Simulation summary

gas-phase reaction MoO2Cl2 + SiH4 → MoO2HCl + SiH3Cl
functional: PBE0-D3(BJ)
remark: not checked against measurements
single-step enthalpy barrier at 298 K from separated reactants: 97.5 kJ mol⁻¹
Eyring activation entropy of one step at 298 K and 1 bar, with separated reactants as reference: -136 J/(mol K)

monoclinic (P21/c) ZrO2 with Y on 6.25% of the cation sites and Ta on 6.25% of the cation sites, clamped to the polar phase's (001) plane at -2% biaxial strain, in its own lowest orientation, one quasi-random Zr28Y2Ta2O64 cell
functional: r2SCAN+rVV10
volumetric mass density: 6.266 g/cm³
ω_eff of the polar phonons: 363 1/cm